r2SCAN gives an O atom (bonded to 1 In, 1 Ga and 2 Zn; 3.34 Å from the defect) at an O vacancy holding one H (charge +1; as H on metal; the missing O was bonded to 1 In, 1 Ga and 1 Zn; nearest metals Ga at 1.7 Å, Zn at 2.1 Å, In at 2.3 Å, Zn at 2.8 Å and Zn at 3.0 Å) in amorphous form of InGaZnO4 (remark: such values missed their lab check; a learned potential made the glass; the sign means little, as η is near 1) a quadrupole coupling C_Q of ¹⁷O of 3.41 MHz and a field-gradient asymmetry η of 0.97.